{"compound": "Si(100)-(2×1), with one H on each dimer atom", "system": "one impact of a neutral 15 eV Ar atom, incident along the normal, on a line that passes 1.92 Å from Si 1.2 Å below the top and 0.14 Å from Si 2.5 Å below the top, slab at 0 K, at the moment of the greatest force on the projectile", "method": "PBEsol on r²SCAN geometries", "remark": "not checked against measurements; one trajectory, not a mean", "PE vs. resting slab + distant projectile [eV]": 8.41}
{"compound": "reconstructed (001) facet of bare monoclinic HfO2", "system": "one impact of a neutral 25 eV Ar atom, 0° incidence, aim 0.1 Å from the highest Hf atom, line of flight 1.72 Å from O at 0 Å and 0.10 Å from Hf at −0.9 Å relative to the top, T_slab = 0 K, at F_max on the projectile", "method": "PBEsol on r²SCAN geometries", "remark": "not checked against measurements; one trajectory, not a mean", "PE vs. resting slab + distant projectile [eV]": 19.57}
{"compound": "clean TiN(100)", "system": "one impact of a neutral 25 eV Kr atom, incident along the normal, aimed at a point 0.1 Å from the highest Ti atom, on a line that passes 0.10 Å from Ti 0.2 Å below the top and 0.10 Å from N 2.2 Å below the top, slab at 0 K, at the moment of the greatest force on the projectile", "method": "r²SCAN", "remark": "not checked against measurements; one trajectory, not a mean", "PE vs. resting slab + distant projectile [eV]": 11.93}